Calculated properties

SbSn₂ (space group No. 166) by r²SCAN+rVV10 => plasma energy along the a direction 1.42 eV, ωp,b 1.42 eV, plasma frequency along the c axis 1.27 eV, max. eigenvalue of the ωp tensor 1.42 eV
ordered YTe₀.₇₅Se₀.₂₅ (space group No. 164) by r²SCAN+rVV10 => plasma energy along the a direction 2.51 eV, ωp,b 2.51 eV, plasma frequency along the c axis 1.79 eV, max. eigenvalue of the ωp tensor 2.51 eV
Se₄Te₃ (space group No. 166) by r²SCAN+rVV10 => plasma energy along the a direction 9.81 eV, ωp,b 9.81 eV, plasma frequency along the c axis 7.81 eV, max. eigenvalue of the ωp tensor 9.81 eV
Al₂GaZn (space group No. 160) by r²SCAN+rVV10 => plasma energy along the a direction 9.06 eV, ωp,b 9.06 eV, plasma frequency along the c axis 8.89 eV, max. eigenvalue of the ωp tensor 9.06 eV